Simulation summary

| Crystal | Case | Theory | Remark | Result |
|---|---|---|---|---|
| amorphous InGaZnO$_{4}$ generated with a cooling rate of 270 K/ps | O atom (bonded to 2 Ga and 1 Zn; 2.95 Å from the defect) at an O vacancy holding two H (charge 0; as two H on metals; the missing O was bonded to 2 Ga and 1 Zn; nearest metals Zn at 1.8 Å, Ga at 2.0 Å, Ga at 2.2 Å, In at 3.6 Å and Zn at 3.7 Å) | HSE06 on r2SCAN geometries | such values missed their lab check; a learned potential made the glass; includes a lasting rearrangement of the glass | ¹⁷O quadrupole coupling C_Q (eQV_zz/h) -5.21 MHz |
| a-SiO$_{2}$ with a surface OH coverage of 4.1 per nm² | reaction O-H* + HfCp(NMe2)3 → O-Hf(C5H5)(NMe2)2* + HNMe2 (HfCp(NMe2)3 = (cyclopentadienyl)tris(dimethylamido)hafnium) at a full inhibitor layer of benzotriazole (bound by benzotriazole + OH* → C6H4N3* + H2O; 2.1 per nm²), less one molecule per cell,, 1.45 nm² periodic slab, gas held at 10 Pa | transition-state theory on ωB97M-V//r2SCAN+rVV10 | not checked against measurements; from a constrained structure, not a true saddle; one patch of a glass that a learned potential made; the reference layer relaxed to a lower form; the slab has a lower form; with estimated vibrations | Arrhenius activation energy for reaction from the adsorbed state (250 °C) 0.16 eV; log10 of the forward rate constant from the adsorbed state (s⁻¹) at 250 °C 8.7; log10 of the back-reaction rate constant in s⁻¹ at 250 °C 4.4; log10 of the fraction of impinging molecules that react at 250 °C -1.0 |